When the Ru(C2H4)F4* fragmentation step giving RuF4* + C2H4* on an Ru(0001) slab is calculated with r²SCAN+rVV10//rev-vdW-DF2 (remark: this method puts whole depositions too far uphill), the surface reaction energy ΔE, each adsorbate in its own cell is -0.29 eV. We ran r²SCAN+rVV10 on the reaction [C4H9S]* + AlEt3 → Et* + [C4H9S]AlEt2 (AlEt3 = triethylaluminium) at a full inhibitor layer of butanethiol (bound by BuSH → C4H9S* + ½ H2; 5.9 per nm²), less one molecule per cell, on Mo (110), bare (in-plane cell area 1.54 nm²) (remark: not checked against measurements) and found that its reaction energy to the adsorbed products, relative to the separated reactants is 0.65 eV.